Computed values

Formula & Case & Method & Result \\
\hline
gaseous CaF2 & - & PBE0-D3(BJ) & Ca-F distance (centre to ligand) 1.987 Å; intrinsic atomic orbital charge on the central Ca 1.92 e; Bader charge on the central Ca 1.67 e \\
gaseous CaF2⁺ & doublet, cation of: calcium difluoride & ωB97X-D3(BJ) & Ca-F distance (center to ligand) 2.068 Å; F-Ca-F angle 57 degrees \\